Computed values

## Y2MgIr2 (001) surface in Immm
r2SCAN meta-GGA results
WF: 2.72 eV

## LiPtIn2 in Fm-3m, (111) surface
r2SCAN meta-GGA results
surface energy σ: 0.77 J m-2

## Ti3SnB in Pm-3m
r2SCAN+rVV10 results
net magnetization: 0.00 Bohr magnetons per atom

## LuGaCl in P-3m1
r2SCAN+rVV10 results
heat of formation: -1.49 eV/atom

## beta-Ga2O3, N replacing O
the study of a defect (r2SCAN, against HSE06's band edges) results
defect formation energy at mid-gap under the most favorable growth conditions: 2.50 eV

## Y2Ir2Al in Immm
r2SCAN meta-GGA results
mean atomic volume: 20.2 Å^3/atom

## LiSc2Os in Fm-3m, (110) surface
r2SCAN meta-GGA results
WF: 3.67 eV

## Zn16SbS15 in I-43m
r2SCAN meta-GGA results
mean atomic volume: 20.1 Å^3/atom